Simulation summary

## zinc-blende indium monoarsenide, As-site Ge
r2SCAN+rVV10 results
number of unpaired electrons in the 0 charge state: 1
number of unpaired electrons in the -1 charge state: 0.0
on-site magnetic moment of Ge in the 0 charge state, integrated over the PAW sphere: 0.08 Bohr magnetons

## ferroelectric orthorhombic hafnium(IV) oxide, Mg interstitial
DFT-r2SCAN results
remark: a lower state may be missing
number of unpaired electrons in the +2 charge state: 0.0
number of unpaired electrons in the +1 charge state: 1
number of unpaired electrons in the 0 charge state: 0.0

## zinc-blende GeSi (space group F-43m), interstitial Co
DFT-r2SCAN results
remark: a lower state may be missing
number of unpaired electrons in the +1 charge state: 2
number of unpaired electrons in the 0 charge state: 1
number of unpaired electrons in the -1 charge state: 0.0
on-site magnetic moment of Co in the +1 charge state, integrated over the PAW sphere: 1.73 Bohr magnetons
on-site magnetic moment of Co in the 0 charge state, integrated over the PAW sphere: 1.08 Bohr magnetons

## anatase titanium(IV) oxide (space group I4₁/amd), Ti-site Cr
DFT-r2SCAN results
number of unpaired electrons in the +2 charge state: 0.0
number of unpaired electrons in the +1 charge state: 1
number of unpaired electrons in the 0 charge state: 2
number of unpaired electrons in the -1 charge state: 3
on-site magnetic moment of Cr in the +1 charge state, integrated over the PAW sphere: 1.09 Bohr magnetons
on-site magnetic moment of Cr in the 0 charge state, integrated over the PAW sphere: 1.84 Bohr magnetons

## rhombohedral moly disulfide, S-site C, 3a site, CN = 3 (Mo), d_avg = 2.40 Å
r2SCAN+rVV10 results
number of unpaired electrons in the 0 charge state: 0.0
number of unpaired electrons in the -1 charge state: 1
on-site magnetic moment of C in the -1 charge state, integrated over the PAW sphere: 0.29 Bohr magnetons

## α-diarsenic triselenide, As-site Mo, 4e Wyckoff site, 3 Se neighbours, mean distance 2.43 Å
r2SCAN+rVV10 results
remark: a lower state may be missing; the spin is unsure
number of unpaired electrons in the +2 charge state: 1
number of unpaired electrons in the +1 charge state: 2
number of unpaired electrons in the 0 charge state: 3
number of unpaired electrons in the -1 charge state: 2
number of unpaired electrons in the -2 charge state: 1
on-site magnetic moment of Mo in the +2 charge state, integrated over the PAW sphere: 0.92 Bohr magnetons

## CuAu-ordered GaAlAs₂, Al-site Cd, chemically ordered alloy
DFT-r2SCAN results
number of unpaired electrons in the 0 charge state: 1
number of unpaired electrons in the -1 charge state: 0.0
on-site magnetic moment of Cd in the 0 charge state, integrated over the PAW sphere: 0.02 Bohr magnetons

## GaAl7N8 (space group Cm), Mo on Ga's site, an ordered alloy
DFT-r2SCAN results
remark: the spin is unsure
number of unpaired electrons in the +3 charge state: 0.0
number of unpaired electrons in the +2 charge state: 1
number of unpaired electrons in the +1 charge state: 2
number of unpaired electrons in the -1 charge state: 4
number of unpaired electrons in the -2 charge state: 5
on-site magnetic moment of Mo in the +2 charge state, integrated over the PAW sphere: 0.80 Bohr magnetons

## ScAl7N8 (space group Cm), interstitial Co, an ordered alloy
DFT-r2SCAN results
remark: a lower state may be missing
number of unpaired electrons in the +3 charge state: 0.0
number of unpaired electrons in the +2 charge state: 1
number of unpaired electrons in the +1 charge state: 2
number of unpaired electrons in the 0 charge state: 1
number of unpaired electrons in the -1 charge state: 0.0
on-site magnetic moment of Co in the +2 charge state, integrated over the PAW sphere: 0.88 Bohr magnetons

## beta-Si3N4 (space group P63/m), Zr on Si's site
DFT-r2SCAN results
remark: the spin is unsure
number of unpaired electrons in the 0 charge state: 0.0
number of unpaired electrons in the -1 charge state: 1
number of unpaired electrons in the -2 charge state: 0.0
number of unpaired electrons in the -4 charge state: 0.0
on-site magnetic moment of Zr in the -1 charge state, integrated over the PAW sphere: 0.42 Bohr magnetons

## cubic SrTiO3 (space group Pm-3m), interstitial Cr
DFT-r2SCAN results
remark: a lower state may be missing
number of unpaired electrons in the +6 charge state: 0.0
number of unpaired electrons in the +5 charge state: 1
number of unpaired electrons in the +4 charge state: 2
number of unpaired electrons in the +3 charge state: 3
number of unpaired electrons in the +2 charge state: 4
on-site magnetic moment of Cr in the +5 charge state, integrated over the PAW sphere: 0.95 Bohr magnetons

## polar orthorhombic zirconium(IV) oxide, Ar interstitial
DFT-r2SCAN results
remark: the spin is unsure; a lower state may be missing; the guest may have taken a host atom's site
number of unpaired electrons in the +3 charge state: 1
number of unpaired electrons in the +2 charge state: 0.0
on-site magnetic moment of Ar in the +3 charge state, integrated over the PAW sphere: 0.00 Bohr magnetons

## ferroelectric LiNbO3 (space group R3c), interstitial Cu
DFT-r2SCAN results
remark: the spin is unsure; a lower state may be missing
number of unpaired electrons in the +5 charge state: 0.0
number of unpaired electrons in the 0 charge state: 1

## hafnium zirconate (HfZrO₄) (space group P1̄), Hf-site Ge, chemically ordered alloy
DFT-r2SCAN results
number of unpaired electrons in the +2 charge state: 0.0
number of unpaired electrons in the +1 charge state: 1
number of unpaired electrons in the 0 charge state: 0.0
number of unpaired electrons in the -2 charge state: 0.0

## tetragonal rutile tin(IV) oxide, Pd interstitial
DFT-r2SCAN results
remark: the spin is unsure; a lower state may be missing
number of unpaired electrons in the +4 charge state: 0.0
number of unpaired electrons in the +3 charge state: 1
number of unpaired electrons in the +2 charge state: 0.0
number of unpaired electrons in the +1 charge state: 1
on-site magnetic moment of Pd in the +3 charge state, integrated over the PAW sphere: 0.57 Bohr magnetons
on-site magnetic moment of Pd in the +1 charge state, integrated over the PAW sphere: 0.62 Bohr magnetons

## zinc-blende gallium monoarsenide, Ga-site Ni
DFT-r2SCAN results
number of unpaired electrons in the -1 charge state: 2
number of unpaired electrons in the -2 charge state: 1
on-site magnetic moment of Ni in the -1 charge state, integrated over the PAW sphere: 1.12 Bohr magnetons
on-site magnetic moment of Ni in the -2 charge state, integrated over the PAW sphere: 0.67 Bohr magnetons

## cubic boron monoarsenide (space group F4̄3m), B-site Zn
DFT-r2SCAN results
number of unpaired electrons in the 0 charge state: 1
number of unpaired electrons in the -1 charge state: 0.0
on-site magnetic moment of Zn in the 0 charge state, integrated over the PAW sphere: 0.07 Bohr magnetons

## zinc-blende indium monophosphide (space group F4̄3m), In-site Au
r2SCAN+rVV10 results
remark: the spin is unsure
number of unpaired electrons in the 0 charge state: 2
number of unpaired electrons in the -1 charge state: 1
number of unpaired electrons in the -2 charge state: 0.0
on-site magnetic moment of Au in the 0 charge state, integrated over the PAW sphere: 0.29 Bohr magnetons
on-site magnetic moment of Au in the -1 charge state, integrated over the PAW sphere: 0.16 Bohr magnetons

## alpha-Al2O3 (space group R-3c), Sr on Al's site
DFT-r2SCAN results
number of unpaired electrons in the 0 charge state: 1
number of unpaired electrons in the -1 charge state: 0.0

## wurtzite beryllium monoxide (space group P6₃mc), Be-site Ta
DFT-r2SCAN results
remark: the spin is unsure
number of unpaired electrons in the +3 charge state: 0.0
number of unpaired electrons in the +2 charge state: 1
number of unpaired electrons in the +1 charge state: 2
number of unpaired electrons in the -1 charge state: 0.0
number of unpaired electrons in the -3 charge state: 0.0
number of unpaired electrons in the -4 charge state: 1

## magnesium monoxide (MgO) (space group Fm3̄m), Mg-site Bi
DFT-r2SCAN results
remark: the spin is unsure
number of unpaired electrons in the +3 charge state: 0.0
number of unpaired electrons in the +2 charge state: 1
number of unpaired electrons in the +1 charge state: 0.0
number of unpaired electrons in the 0 charge state: 1
on-site magnetic moment of Bi in the +2 charge state, integrated over the PAW sphere: 0.16 Bohr magnetons
on-site magnetic moment of Bi in the 0 charge state, integrated over the PAW sphere: 0.36 Bohr magnetons

## orthorhombic lead(II) zirconate, Pb-site Mg, at the 4g position with 4 O nearest neighbors at 2.50 Å on average
DFT-r2SCAN results
number of unpaired electrons in the +1 charge state: 1
number of unpaired electrons in the 0 charge state: 0.0
number of unpaired electrons in the -2 charge state: 0.0

## germanium-I, Ta at a substitutional site
DFT-r2SCAN results
remark: the spin is unsure
number of unpaired electrons in the -1 charge state: 2
on-site magnetic moment of Ta in the -1 charge state, integrated over the PAW sphere: 1.07 Bohr magnetons

## In₃AlAs₄ (space group P4̄3m), Mo interstitial, chemically ordered alloy
r2SCAN+rVV10 results
remark: the spin is unsure; a lower state may be missing
number of unpaired electrons in the +3 charge state: 3
number of unpaired electrons in the +2 charge state: 2
on-site magnetic moment of Mo in the +3 charge state, integrated over the PAW sphere: 2.40 Bohr magnetons
on-site magnetic moment of Mo in the +2 charge state, integrated over the PAW sphere: 1.58 Bohr magnetons